At the rMS-RPBEl level, monoclinic HfSn2NbS8 (No. 12) shows a formation enthalpy of -0.7 eV atom⁻¹.
According to BLYP, MgPd5Sn (P4/mmm) has a mean atomic volume of 18 Å³ per atom.
According to PET-OMat-S (machine-learned potential), trigonal CoAu2Sn2 (No. 156) (remark: doubtful: it relaxed to a cell whose proportions differ from the given one's by over 8%) has a lowest Γ-point phonon frequency excluding acoustic modes (imaginary reported as negative) of 59.21 1/cm.
At the HSE06 hybrid DFT level, hexagonal Mg2In2O5 (No. 194) shows a calculated smallest valence-to-conduction band gap at the same k-point of 3.148 eV and a hole effective mass (harmonic mean over directions) of 3.134 m0.